The (20-25) surface of MgNi3Cu2 [R3m] was studied in DFT-r2SCAN, where its surface energy γ equals 1.81 J m-2. Within r²SCAN+rVV10, rhombohedral SrMgS2(10-14) surface [R-3m, rhombohedral] is found to have a surface energy γ of 0.53 J m-2. Within DFT-r2SCAN, tetragonal Sr2MgMoO6(110) surface is found to have a surface energy γ of 1.24 J m-2. Within DFT-r2SCAN, tetragonal Ba2LuBO2N2(102) surface [P4/mmm, tetragonal] is found to have a surface energy γ of 0.89 J m-2.